First-principles data

[DFT-PBEsol] hcp Ru (space group P63/mmc), -1.5% (10-10) biaxial strain (remark: without LO-TO splitting): highest phonon wavenumber at q = 0 (without LO–TO splitting) = 296 1/cm